DFT results

With HSE, we obtain for a calcium substitutional on aluminum adjacent to a zinc substitutional on aluminum in wurtzite AlN (space group P6$_{3}$mc) (charge -1, spin 1/2, about Cs symmetry, nucleus: Ca with 5 N at 2.18 to 2.89 Å, part of the defect, 2.19 Å from the atom with the most spin) (remark: the isotropic part lacks core polarization) a principal ⁴³Ca hyperfine coupling smallest in magnitude of -9.36 MHz, a middle principal ⁴³Ca hyperfine interaction constant by absolute value of -9.49 MHz and a largest principal ⁴³Ca hyperfine interaction constant by absolute value of -32.0 MHz.